{"compound": "(101) face of alpha-cristobalite SiO2 carrying 4.9 hydroxyls per square nanometre as single silanols", "system": "surface O atom (bonded to Si, and to W of the adsorbate; 0.4 Å below the adsorbate-free surface's top heavy atom) beside the adsorbed product of the step O-W(NtBu)2(NMe2)* + H2O → O-W(NtBu)2(OH)* + HNMe2 (earlier: W(NtBu)2(NMe2)2 binds at O-H and loses NMe2 as HNMe2), coverage 0.61 × 10¹⁴ cm⁻²", "method": "PBEsol ΔSCF on r²SCAN+rVV10 geometries", "remark": "its lab check passed, but had no case like this; the product may have lower forms", "O 1s BE (vs. E_vac of the adsorbate-free surface, one-point calibration to experiment) [eV]": 537.15, "O 1s binding energy shift relative to the substrate peak [eV]": -0.79}